Ca$_2$O$_8$Te$_3$ (space group No. 15) / r2SCAN meta-GGA / hole mass (at 2° from [10−1]) 3.6 m_e / hole mass (along b) 3.9 m_e / hole mass (at 7° from [101]) 22 m_e
AsCaSY (space group No. 160) / r2SCAN meta-GGA / electron mass (in the ab plane) 0.32 m_e / electron mass (along c) 0.33 m_e
CsCuHfTe2Se (space group P21/m) / r2SCAN+rVV10 / volume 30.1 Å³ per atom
Br$_6$CaCu$_2$K$_2$ (space group No. 12) / r2SCAN+rVV10 / distance to the next valence band 0.06 eV
Ca$_3$Pt$_4$Sr$_2$ (space group No. 14) / r2SCAN meta-GGA / states at Fermi level with spin-orbit coupling 0.36 per eV per atom
AgCl$_6$CrCs (space group No. 5) / r2SCAN+U+rVV10 / nearest neighbours (Cr–Cl) 2.31 Å / nearest neighbours (Ag–Cl) 2.48 Å / nearest neighbours (Cs–Cl) 3.41 Å
RuTi$_6$Zn$_5$ (space group No. 65) / r2SCAN meta-GGA / reflectance (450 nm) 50 % / reflectance (550 nm) 56 % / reflectance (633 nm) 58 % / reflectance (650 nm) 58 %
BaI$_3$K (space group No. 63) / r2SCAN+rVV10 / mean electron mass 0.76 electron masses